First-principles data

Calculations on an N vacancy with added 2 F (charge +1; 1.1 Å into the GaN from the interface at the Ga face (0001) of GaN; nearest its centre are F at 0.9 Å, F at 1.4 Å and Ga at 1.9 Å) in a stack of Al2O3 on GaN(0001) with PBEsol on HSE06 geometries (remark: atoms' shifts narrowly missed their lab check; one small model of the interface; the glass has partly ordered; includes a wider rearrangement of the stack) yield a defect-induced O 1s BE shift in the initial-state approximation (one atom, 3.4 Å from the defect center) of -0.35 eV, a defect-induced N 1s BE shift in the initial-state approximation (one atom, 3.5 Å from the defect center) of 0.45 eV, a defect-induced N 1s BE shift in the initial-state approximation (one atom, 3.6 Å from the defect center) of 0.33 eV, a defect-induced Al 2p BE shift in the initial-state approximation (one atom, 3.7 Å from the defect center) of 0.11 eV, a defect-induced N 1s BE shift in the initial-state approximation (one atom, 3.8 Å from the defect center) of 0.32 eV and a defect-induced O 1s BE shift in the initial-state approximation (one atom, 3.9 Å from the defect center) of 0.07 eV.
With PBEsol on r²SCAN geometries, we obtain for N on O's site (1.0 Å outside the electrode's outer plane; nearest its centre are N at 0.0 Å, Al at 1.9 Å and Mo at 2.0 Å) in a stack of amorphous Al2O3 between Mo(110) electrodes with 6.2 more O per nm² (remark: atoms' shifts narrowly missed their lab check; one small model of the interface; the stack has a lower, rebuilt form; includes a wider rearrangement of the stack; atoms move off their sites) a change in O 1s binding energy on introducing the defect (initial-state model, single atom, higher in value of 2 kinds of site 2.6 Å from the defect centre) of -0.15 eV, a defect-induced O 1s BE shift in the initial-state approximation (one atom, 2.8 Å from the defect center) of -0.08 eV, a defect-induced Al 2p BE shift in the initial-state approximation (one atom, 2.9 Å from the defect center) of -0.03 eV, a defect-induced Mo 3d BE shift in the initial-state approximation (one atom, 3.1 Å from the defect center) of -0.24 eV, a defect-induced Mo 3d BE shift in the initial-state approximation (one atom, 3.3 Å from the defect center) of 0.01 eV and a defect-induced ΔEB(O 1s) (initial state, one atom 3.5 Å from the defect center, lower of 2 distinct values there) of -0.29 eV.
With PBEsol on HSE06 geometries, we obtain for an N vacancy with added 2 H (charge +3; 0.3 Å into the amorphous SiO2 from the interface; nearest its centre are O at 1.5 Å, Ga at 2.0 Å and H at 2.0 Å) in a stack of SiO2 on GaN(1-100) (remark: atoms' shifts narrowly missed their lab check; one small model of the interface; atoms move off their sites; the passivant doesn't stay bonded at the defect; a lower structure may be missing) a defect-induced O 1s BE shift in the initial-state approximation (one atom, 1.5 Å from the defect center) of 1.91 eV, a defect-induced Ga 2p BE shift in the initial-state approximation (one atom, 2.0 Å from the defect center) of 1.97 eV, a defect-induced N 1s BE shift in the initial-state approximation (one atom, 2.5 Å from the defect center) of 1.44 eV, a defect-induced Ga 2p BE shift in the initial-state approximation (one atom, 2.6 Å from the defect center) of 1.56 eV, a defect-induced O 1s BE shift in the initial-state approximation (one atom, 2.7 Å from the defect center) of 3.76 eV and a defect-induced Si 2p BE shift in the initial-state approximation (one atom, 2.7 Å from the defect center) of 1.42 eV.
Calculations on an O vacancy (charge 0; 0.4 Å into the amorphous Al2O3 from the interface; nearest its centre are Zn at 1.7 Å, Al at 1.8 Å and Zn at 1.8 Å) in a stack of a-Al₂O₃/a-In₃GaZn₂O₈ stack with PBEsol on HSE06 geometries (remark: atoms' shifts narrowly missed their lab check; one small model of the interface) yield a defect-induced O 1s BE shift in the initial-state approximation (one atom, 3.1 Å from the defect center) of 0.22 eV, a defect-induced O 1s BE shift in the initial-state approximation (one atom, 3.2 Å from the defect center) of -0.06 eV, a defect-induced Al 2p BE shift in the initial-state approximation (one atom, 3.2 Å from the defect center) of 0.06 eV, a defect-induced O 1s BE shift in the initial-state approximation (one atom, 3.3 Å from the defect center) of 0.10 eV and a defect-induced In 3d BE shift in the initial-state approximation (one atom, 3.4 Å from the defect center) of 0.08 eV.
Calculations on an O vacancy with added 2 H (charge +4; 6.2 Å into the amorphous InGa3Zn2O8 from the interface; nearest its centre are O at 1.4 Å, H at 1.6 Å and H at 2.2 Å) in a stack of a-HfO₂/a-InGa₃Zn₂O₈ stack with PBEsol on HSE06 geometries (remark: atoms' shifts narrowly missed their lab check; one small model of the interface; includes a wider rearrangement of the stack; atoms move off their sites; the passivant doesn't stay bonded at the defect) yield a defect-induced O 1s BE shift in the initial-state approximation (one atom, 4.8 Å from the defect center) of 0.52 eV.
Calculations on a Si dangling bond (backed by two N and one O) with As in place of the Si (charge -1; spin moment 1 μB; 0.1 Å into the amorphous Si3N4 from the interface; nearest its centre are As at 0.0 Å, N at 1.8 Å and O at 1.8 Å) in a stack of SiO₂/Si₃N₄ stack with PBEsol on HSE06 geometries (remark: atoms' shifts narrowly missed their lab check; one small model of the interface) yield a change in O 1s binding energy on introducing the defect (initial-state model, single atom, higher in value of 2 kinds of site 3.1 Å from the defect centre) of -0.31 eV, a defect-induced O 1s BE shift in the initial-state approximation (one atom, 3.2 Å from the defect center) of -0.64 eV, a defect-induced N 1s BE shift in the initial-state approximation (one atom, 3.3 Å from the defect center) of -0.56 eV, a defect-induced Si 2p BE shift in the initial-state approximation (one atom, 3.3 Å from the defect center) of -0.69 eV, a defect-induced Si 2p XPS binding energy shift in the initial-state approximation for an atom located 3.4 Å from the center of the defect, ranked 3rd of the 3 types there in descending order of value of -1.25 eV and an initial-state Si 2p core-level shift (CLS) in binding energy due to the defect for a single atom at 3.4 Å from its centre (2nd highest in value of 3 inequivalent sites there) of -0.36 eV.
With PBEsol on HSE06 geometries, we obtain for an As dangling bond (backed by one As, one Ga and one In) with S in place of the As (charge 0; 1.3 Å into the In0.5Ga0.5As from the interface; nearest its centre are S at 0.0 Å, As at 2.4 Å and Ga at 2.5 Å) in a stack of Al₂O₃ on arsenic-terminated (001) In₀.₅Ga₀.₅As (remark: atoms' shifts narrowly missed their lab check; one small model of the interface; the alloy is an ordered stand-in) a defect-induced O 1s BE shift in the initial-state approximation (one atom, 4.0 Å from the defect center) of -0.04 eV, a defect-induced Ga 2p BE shift in the initial-state approximation (one atom, 4.1 Å from the defect center) of 0.00 eV, a defect-induced As 3d core-level binding energy shift (initial-state approximation, mean of 2 atoms at 4.2 Å from the defect centre) of 0.00 eV, a defect-induced Al 2p BE shift in the initial-state approximation (one atom, 4.2 Å from the defect center) of -0.02 eV, a defect-induced In 3d BE shift in the initial-state approximation (one atom, 4.2 Å from the defect center) of -0.01 eV and a defect-induced O 1s core-level binding energy shift (initial-state approximation, mean of 2 atoms at 4.3 Å from the defect centre) of -0.06 eV.
With PBEsol on HSE06 geometries, we obtain for an O vacancy (charge +2; 2.5 Å into the monoclinic HfO2 from the interface; nearest its centre are O at 1.8 Å, O at 2.2 Å and Hf at 2.3 Å) in a stack of monoclinic HfO2(001) on amorphous SiO2 (remark: atoms' shifts narrowly missed their lab check; one small model of the interface) a defect-induced O 1s BE shift in the initial-state approximation (one atom, 1.8 Å from the defect center) of 0.75 eV, a defect-induced O 1s BE shift in the initial-state approximation (one atom, 2.2 Å from the defect center) of 0.88 eV, a defect-induced Hf 4f BE shift in the initial-state approximation (one atom, 2.3 Å from the defect center) of 0.23 eV, a defect-induced Hf 4f BE shift in the initial-state approximation (one atom, 2.4 Å from the defect center) of 0.74 eV, a defect-induced ΔEB(Hf 4f) (initial state, one atom 2.5 Å from the defect center, lower of 2 distinct values there) of 0.23 eV and a change in Hf 4f binding energy on introducing the defect (initial-state model, single atom, higher in value of 2 kinds of site 2.5 Å from the defect centre) of 0.37 eV.